First-principles data

Calculations on an isolated F⁰–Pb⁰ atom pair (most stable electronic state found, E = 0 for the dissociated atoms) with scalar-relativistic Hartree-Fock (remark: not checked against measurements) yield an interaction energy at a separation of 0.25 Å of 7166.3 eV, an interaction energy at a separation of 0.3 Å of 4618.1 eV, an interaction energy at a separation of 0.35 Å of 3120.1 eV, an interaction energy at a separation of 0.4 Å of 2192.4 eV, an interaction energy at a separation of 0.45 Å of 1581.5 eV and an interaction energy at a separation of 0.5 Å of 1159.4 eV.